Calculated properties

At the HSE06 level, a regular Si-Si bond with added NH near the interface of SiO2 on Si(001) (0.2 Å into the amorphous SiO2 from interface 2) (remark: one site in one model; one charge is only metastable; a lower structure may be missing; this method missed its lab check) shows an E(+2/+1) − EV, with EV of Si of -0.16 eV, an E(+2/0) − EV, with EV of Si of -0.65 eV and an E(+1/0) − EV, with EV of Si of -1.14 eV. At the r2SCAN level, a Si vacancy with added 4 H near the interface of Si4O5N2 on Si(001) (Si side of interface 1, d = 1.0 Å) (remark: one site in one model; one charge is only metastable; the defect moves or rebonds away from this site; the same calculation in HSE06 missed its lab check) shows an E(+1/0) − EV, with EV of Si of -1.11 eV. At the HSE06 level, the H-decorated V_O near the interface of Al-doped HfO2/SiO2 on Si(001) (0.5 Å into the amorphous SiO2 from interface 2, the first interface of SiO2 with HfO2) (remark: one site in one model; one charge is only metastable; includes a wider rearrangement of the stack; this method missed its lab check) shows an E(+1/0) − EV, with EV of Si of 1.95 eV.